Simulation summary

single Ru atom on suspended pristine single-layer h-BN, 6% biaxial tension applied by RPBE on r2SCAN+rVV10 geometries (remark: the same calculation in r2SCAN+rVV10 missed its lab check) -> binding energy (at its deepest site, against the free atom, positive if bound) 0.94 eV, energy relative to the free atom (at the transition state for passing through) 2.63 eV
one Bi atom on free-standing pristine monolayer 1T-PtSe2 by rev-vdW-DF2 on r2SCAN+rVV10 geometries (remark: the same calculation in r2SCAN+rVV10 missed its lab check; may not be converged) -> binding energy (at its deepest site, against the free atom, positive if bound) 1.09 eV, energy relative to the free atom (at the transition state for passing through) 1.34 eV
Pd single atom on defective free-standing 1H-WSe$_2$ monolayer with a seven-atom vacancy (1 W + its 6 Se neighbours) by RPBE on r2SCAN+rVV10 geometries (remark: the same calculation in r2SCAN+rVV10 missed its lab check; the empty opening is metastable) -> binding energy (at its deepest site, against the free atom, positive if bound) 4.18 eV, energy relative to the free atom (at the transition state for passing through) -4.06 eV, energy relative to an adatom on the pristine sheet (at its deepest site) -3.02 eV, energy relative to an adatom on the pristine sheet (at the transition state for passing through) -2.90 eV
one K atom on suspended single-layer 1H-MoSe$_2$ with one O substituting for Se on the upper side by rev-vdW-DF2 on r2SCAN+rVV10 geometries (remark: the same calculation in r2SCAN+rVV10 missed its lab check) -> binding energy (at its deepest site, against the free atom, positive if bound) 1.87 eV, energy relative to the free atom (at the transition state for passing through) 5.60 eV, energy relative to an adatom on the pristine sheet (at its deepest site) -0.60 eV, energy relative to an adatom on the pristine sheet (at the transition state for passing through) 6.87 eV
single Cu atom on unsupported pristine trigonal-prismatic (1H) monolayer WSe$_2$ at 2% equibiaxial tensile strain by RPBE on r2SCAN+rVV10 geometries (remark: the same calculation in r2SCAN+rVV10 missed its lab check) -> binding energy (at its deepest site, against the free atom, positive if bound) 0.37 eV, energy relative to the free atom (at the transition state for passing through) 1.47 eV
cubic Cu (Fm$\bar{3}$m, #225), pair of substitutional In and Pd atoms on the Cu sublattice, separated by 3.53 Å, their lattice sites by 3.57 Å, 4 host atoms adjacent to both, 108-site supercell by RPBE on rescaled r2SCAN geometries (remark: the same calculation in r2SCAN missed its lab check on indium's pairs in Cu and Ag) -> binding energy (positive if they attract) 0.038 eV
one Sn atom on free-standing pristine monolayer 1T-TiS2 by HSE06+rVV10 on r2SCAN+rVV10 geometries (remark: the same calculation in r2SCAN+rVV10 missed its lab check) -> binding energy (at its deepest site, against the free atom, positive if bound) 3.15 eV, energy relative to the free atom (at the transition state for passing through) 1.08 eV
single Au atom on suspended 1H-MoS$_2$ monolayer with a 21.8° 5-7 tilt grain boundary having Mo-Mo bonds by RPBE on r2SCAN+rVV10 geometries (remark: the same calculation in r2SCAN+rVV10 missed its lab check) -> binding energy (at its deepest site, against the free atom, positive if bound) 1.34 eV, energy relative to the free atom (at the transition state for passing through) 1.15 eV, energy relative to an adatom on the pristine sheet (at its deepest site) -1.01 eV, energy relative to an adatom on the pristine sheet (at the transition state for passing through) 1.48 eV
1T-SnS$_2$ monolayer, free-standing, with adjacent upper-face and lower-face S vacancies at minimum separation and one V atom by RPBE on r2SCAN+rVV10 geometries (remark: the same calculation in r2SCAN+rVV10 missed its lab check; a lower state that displaces an atom of the sheet isn't counted) -> binding energy (at its deepest site, against the free atom, positive if bound) 5.00 eV, energy relative to an adatom on the pristine sheet (at its deepest site) -0.67 eV
one Ti atom on free-standing graphene with a divacancy whose 4 rim atoms each carry one H by RPBE on r2SCAN+rVV10 geometries (remark: the same calculation in r2SCAN+rVV10 missed its lab check) -> binding energy (at its deepest site, against the free atom, positive if bound) 2.14 eV, energy relative to the free atom (at the transition state for passing through) -1.70 eV, energy relative to an adatom on the pristine sheet (at its deepest site) -1.02 eV, energy relative to an adatom on the pristine sheet (at the transition state for passing through) -0.58 eV
single Nb atom on free-standing graphene with a V4 pore formed by removing a C atom together with its three nearest neighbours, 6 rim atoms each capped by one H by r2SCAN+rVV10 (remark: this method missed its lab check; a lower state that displaces an atom of the sheet isn't counted) -> binding energy (at its deepest site, against the free atom, positive if bound) 2.99 eV, energy relative to bulk Nb (at its deepest site) 3.78 eV, energy relative to an adatom on the pristine sheet (at its deepest site) -1.74 eV
one Al atom on free-standing monolayer 1H-MoTe2 with two Te vacancies, one in each face and as close as they can be by r2SCAN+rVV10 (remark: this method missed its lab check) -> binding energy (at its deepest site, against the free atom, positive if bound) 3.58 eV, energy relative to bulk Al (at its deepest site) 0.15 eV, energy relative to an adatom on the pristine sheet (at its deepest site) -2.12 eV
one Cr atom on free-standing graphene with a divacancy whose 4 rim atoms are replaced by N by HSE06+rVV10 on r2SCAN+rVV10 geometries (remark: the same calculation in r2SCAN+rVV10 missed its lab check) -> binding energy (at its deepest site, against the free atom, positive if bound) 6.92 eV, energy relative to an adatom on the pristine sheet (at its deepest site) -6.67 eV
Ir single atom on defective free-standing 1H-MoS$_2$ monolayer with a seven-atom vacancy (1 Mo + its 6 S neighbours) by RPBE on r2SCAN+rVV10 geometries (remark: the same calculation in r2SCAN+rVV10 missed its lab check; the empty opening is metastable) -> binding energy (at its deepest site, against the free atom, positive if bound) 7.55 eV, energy relative to an adatom on the pristine sheet (at its deepest site) -5.10 eV
one Au atom on free-standing monolayer 1H-WS2 with two neighbouring S vacancies in the upper face by rev-vdW-DF2 on r2SCAN+rVV10 geometries (remark: the same calculation in r2SCAN+rVV10 missed its lab check) -> binding energy (at its deepest site, against the free atom, positive if bound) 2.83 eV, energy relative to the free atom (at the transition state for passing through) 2.85 eV, energy relative to an adatom on the pristine sheet (at its deepest site) -2.01 eV, energy relative to an adatom on the pristine sheet (at the transition state for passing through) 3.67 eV
one Cd atom on a free-standing octahedral (1T) PtSe$_2$ monolayer missing one Se atom from its upper face by RPBE on r2SCAN+rVV10 geometries (remark: the same calculation in r2SCAN+rVV10 missed its lab check) -> binding energy (at its deepest site, against the free atom, positive if bound) 0.09 eV, energy relative to the free atom (at the transition state for passing through) 1.46 eV, energy relative to an adatom on the pristine sheet (at its deepest site) -0.50 eV, energy relative to an adatom on the pristine sheet (at the transition state for passing through) 1.05 eV
one Mo atom on free-standing monolayer 1H-MoS2 with one Mo vacancy by HSE06+rVV10 on r2SCAN+rVV10 geometries (remark: the same calculation in r2SCAN+rVV10 missed its lab check) -> binding energy (at its deepest site, against the free atom, positive if bound) 14.28 eV, energy relative to an adatom on the pristine sheet (at its deepest site) -13.07 eV
single Mn atom on freestanding pristine monolayer 1H-MoSe$_2$ by rev-vdW-DF2 on r2SCAN+rVV10 geometries (remark: the same calculation in r2SCAN+rVV10 missed its lab check) -> binding energy (at its deepest site, against the free atom, positive if bound) 0.62 eV, energy relative to the free atom (at the transition state for passing through) -0.32 eV
single Nb atom on bicrystalline freestanding monolayer h-BN, 21.8° tilt boundary, 5-7 ring structure with B-B bonds by HSE06+rVV10 on r2SCAN+rVV10 geometries (remark: the same calculation in r2SCAN+rVV10 missed its lab check) -> binding energy (at its deepest site, against the free atom, positive if bound) 1.41 eV, energy relative to the free atom (at the transition state for passing through) 1.36 eV, energy relative to an adatom on the pristine sheet (at its deepest site) -0.49 eV, energy relative to an adatom on the pristine sheet (at the transition state for passing through) 2.28 eV
cubic Mo (Im$\bar{3}$m, #229), N-O interstitial pair, 108-atom host supercell by DFT (r2SCAN) (remark: not checked against measurements; the interaction reaches far, so further shells and periodic images may matter) -> binding energy (of the most stable configuration found, positive if they attract) 0.569 eV
one Bi atom on free-standing graphene with a divacancy whose 4 rim atoms are alternately substituted by N and O by rev-vdW-DF2 on r2SCAN+rVV10 geometries (remark: the same calculation in r2SCAN+rVV10 missed its lab check; may not be converged) -> binding energy (at its deepest site, against the free atom, positive if bound) 0.52 eV, energy relative to an adatom on the pristine sheet (at its deepest site) -0.34 eV
one Bi atom on free-standing monolayer 1H-MoTe2 with two Te vacancies, one in each face and as close as they can be by rev-vdW-DF2 on r2SCAN+rVV10 geometries (remark: the same calculation in r2SCAN+rVV10 missed its lab check) -> binding energy (at its deepest site, against the free atom, positive if bound) 2.90 eV, energy relative to the free atom (at the transition state for passing through) -2.12 eV, energy relative to an adatom on the pristine sheet (at its deepest site) -2.44 eV, energy relative to an adatom on the pristine sheet (at the transition state for passing through) -1.66 eV
one Cu atom on free-standing pristine graphene, at 4% biaxial tension by rev-vdW-DF2 on r2SCAN+rVV10 geometries (remark: the same calculation in r2SCAN+rVV10 missed its lab check) -> binding energy (at its deepest site, against the free atom, positive if bound) 0.53 eV, energy relative to the free atom (at the transition state for passing through) 6.49 eV
one Ir atom on free-standing monolayer 1H-WSe2 with two Se vacancies, one in each face and as close as they can be by r2SCAN+rVV10 (remark: this method missed its lab check) -> binding energy (at its deepest site, against the free atom, positive if bound) 5.41 eV, energy relative to the free atom (at the transition state for passing through) -4.72 eV, energy relative to bulk Ir (at its deepest site) 2.17 eV, energy relative to bulk Ir (at the transition state for passing through) 2.86 eV, energy relative to an adatom on the pristine sheet (at its deepest site) -2.86 eV, energy relative to an adatom on the pristine sheet (at the transition state for passing through) -2.17 eV
isolated Au atom on suspended single-layer h-BN containing a V_B, strained 4% biaxially in tension by RPBE on r2SCAN+rVV10 geometries (remark: the same calculation in r2SCAN+rVV10 missed its lab check) -> binding energy (at its deepest site, against the free atom, positive if bound) 3.15 eV, energy relative to the free atom (at the transition state for passing through) -2.52 eV, energy relative to an adatom on the pristine sheet (at its deepest site) -3.29 eV, energy relative to an adatom on the pristine sheet (at the transition state for passing through) -2.66 eV
Pt single atom on pristine 1T-phase TiS$_2$ monolayer, free-standing by HSE06+rVV10 on r2SCAN+rVV10 geometries (remark: the same calculation in r2SCAN+rVV10 missed its lab check) -> binding energy (at its deepest site, against the free atom, positive if bound) 4.36 eV, energy relative to the free atom (at the transition state for passing through) -2.43 eV
single Cu atom on bicrystalline freestanding monolayer h-BN, 21.8° tilt boundary, 5-7 ring structure with B-B bonds by RPBE on r2SCAN+rVV10 geometries (remark: the same calculation in r2SCAN+rVV10 missed its lab check) -> binding energy (at its deepest site, against the free atom, positive if bound) 0.66 eV, energy relative to the free atom (at the transition state for passing through) 2.62 eV, energy relative to an adatom on the pristine sheet (at its deepest site) -0.78 eV, energy relative to an adatom on the pristine sheet (at the transition state for passing through) 2.51 eV
cubic Al (Fm$\bar{3}$m, #225), Mn_Al-O_i pair, 3.41 Å pair in a 108-site cell, 2 host atoms common to both first shells, O–Al coordination number 4 by DFT (r2SCAN) (remark: not checked against measurements; may not be converged with the k-mesh) -> binding energy (positive if they attract) -0.016 eV
one Co atom on suspended single-layer 1H-WS$_2$ with one O substituting for S on the upper side by rev-vdW-DF2 on r2SCAN+rVV10 geometries (remark: the same calculation in r2SCAN+rVV10 missed its lab check) -> binding energy (at its deepest site, against the free atom, positive if bound) 2.50 eV, energy relative to the free atom (at the transition state for passing through) 1.15 eV, energy relative to an adatom on the pristine sheet (at its deepest site) 0.01 eV, energy relative to an adatom on the pristine sheet (at the transition state for passing through) 3.66 eV
one Na atom on free-standing monolayer 1H-MoS2 with one S vacancy in the upper face, at 2% biaxial tension by HSE06+rVV10 on r2SCAN+rVV10 geometries (remark: the same calculation in r2SCAN+rVV10 missed its lab check) -> binding energy (at its deepest site, against the free atom, positive if bound) 2.77 eV, energy relative to the free atom (at the transition state for passing through) 3.06 eV, energy relative to an adatom on the pristine sheet (at its deepest site) -0.94 eV, energy relative to an adatom on the pristine sheet (at the transition state for passing through) 4.90 eV
Zr single atom on pristine 1T-phase TiS$_2$ monolayer, free-standing by r2SCAN+rVV10 (remark: this method missed its lab check) -> binding energy (at its deepest site, against the free atom, positive if bound) 6.38 eV, energy relative to the free atom (at the transition state for passing through) -4.69 eV, energy relative to bulk Zr (at its deepest site) -0.42 eV, energy relative to bulk Zr (at the transition state for passing through) 1.27 eV
W/InSe monolayer with one upper-face Se monovacancy (one W atom, no substrate) by HSE06+rVV10 on r2SCAN+rVV10 geometries (remark: the same calculation in r2SCAN+rVV10 missed its lab check) -> binding energy (at its deepest site, against the free atom, positive if bound) 5.82 eV, energy relative to an adatom on the pristine sheet (at its deepest site) -4.60 eV